DFT results

When NiPt5 (Cmmm) is calculated with r²SCAN, the magnetic moment is 0.00 μ_B/atom.
When NpLa3O4Cl4 (P4mm, #99) is calculated with r²SCAN, the magnetic moment is 0.33 μ_B/atom.
We ran r²SCAN on Cr8Co (I4/mmm) and found that its magnetic moment is 0.00 μ_B/atom.
When VBaF6 (C2/m, #12) is calculated with r2SCAN+U, the magnetic moment is 0.12 μ_B/atom.
When RhNiTi2Sb2 (R3m, #160) is calculated with r²SCAN, the magnetic moment is 0.00 μ_B/atom.
When NaLiFe2P2 (P4mm) is calculated with r²SCAN, the magnetic moment is 0.00 μ_B/atom.
We ran r²SCAN on GaFe6V5 (Immm, #71) and found that its magnetic moment is 0.51 μ_B/atom.
When Mn3La11C18 (R-3, #148) is calculated with r²SCAN, the magnetic moment is 0.00 μ_B/atom.
When Y6NiTe2 (P-62m) is calculated with r2SCAN+rVV10, the magnetic moment is 0.00 μ_B/atom.
When Mg2Y3La2 (Cmmm, #65) is calculated with r²SCAN, the magnetic moment is 0.00 μ_B/atom.
We ran r2SCAN+rVV10 on V3NbTe8 (Cm, #8) and found that its magnetic moment is 0.00 μ_B/atom.
When Cs2CrI4 (I4/mmm) is calculated with r2SCAN+U+rVV10, the magnetic moment is 0.57 μ_B/atom.
We ran r2SCAN+U on Mo3Cu2YbO12 (P2_1/m, #11) and found that its magnetic moment is 0.11 μ_B/atom.
When MgNiTiP3O12 (R3c, #161) is calculated with r2SCAN+U, the magnetic moment is 0.06 μ_B/atom.
We ran r2SCAN+U on UInBr5 (C2/c, #15) and found that its magnetic moment is 0.00 μ_B/atom.
When YbEu2N2 (P-3m1, #164) is calculated with r2SCAN+rVV10, the magnetic moment is 2.75 μ_B/atom.
We ran r2SCAN+U on Pu3AgRb4O12 (I4/m, #87) and found that its magnetic moment is 0.15 μ_B/atom.
We ran r²SCAN on Ga2CoLa4 (P2_1/m, #11) and found that its magnetic moment is 0.07 μ_B/atom.
We ran r²SCAN on Al2Rh4FeMg (P4/mmm, #123) and found that its magnetic moment is 0.56 μ_B/atom.
When PuMnRbO6 (P312, #149) is calculated with r²SCAN, the magnetic moment is 0.44 μ_B/atom.
When ZnRuCoGe (F-43m, #216) is calculated with r²SCAN, the magnetic moment is 0.00 μ_B/atom.
We ran r2SCAN+rVV10 on AcCeRb2Se4 (P2/m, #10) and found that its magnetic moment is 0.00 μ_B/atom.
We ran r²SCAN on MoFe14Ga (Cmmm) and found that its magnetic moment is 2.18 μ_B/atom.
We ran r²SCAN on FrSeF6 (R-3m, #166) and found that its magnetic moment is 0.00 μ_B/atom.
When MnTlFrCl4 (P2_1/m, #11) is calculated with r2SCAN+U+rVV10, the magnetic moment is 0.00 μ_B/atom.
When Ag3YF7 (Cm, #8) is calculated with r²SCAN, the magnetic moment is 0.09 μ_B/atom.
When Pu2BaCl8 (P-1, #2) is calculated with r2SCAN+rVV10, the magnetic moment is 0.91 μ_B/atom.
We ran r2SCAN+rVV10 on NpInCaCl6 (P-31c, #163) and found that its magnetic moment is 0.44 μ_B/atom.
When Al5Fe6Mo (Immm, #71) is calculated with r²SCAN, the magnetic moment is 0.00 μ_B/atom.
We ran r²SCAN on TaFe4 (I4/m) and found that its magnetic moment is 1.71 μ_B/atom.
When ULi3S4 (I4/mmm, #139) is calculated with r²SCAN, the magnetic moment is 0.00 μ_B/atom.
When AlMn2O6 (P-31m, #162) is calculated with r2SCAN+U, the magnetic moment is 0.56 μ_B/atom.